Task: estimate the GGA-PBEsol result for a Bi substitutional on Cd in monoclinic NaTlCdTe2 (sodium thallium cadmium telluride) (C2/m) (1 of 6 replaced).
Answer: substitution energy 1.37 eV

Task: estimate the r²SCAN result for Te substituting for Se (next to 2 Sc and 4 Y) in YScSe2 (P4/mmm) (1 in 16).
Answer: substitution energy 1.34 eV

Task: estimate the HSE06 result for a Sn substitutional on C in monoclinic CMnO3 (P2/c) (1 of 6 replaced) (remark: not the ground state).
Answer: substitution energy 1.76 eV

Task: estimate the PET-OMat-S (machine-learned potential) result for a Si substitutional on Al (next to 2 Al and 6 Cu) in monoclinic Ca2Cu7Al3 intermetallic (P2/m) (1 of 6 replaced).
Answer: substitution energy -0.02 eV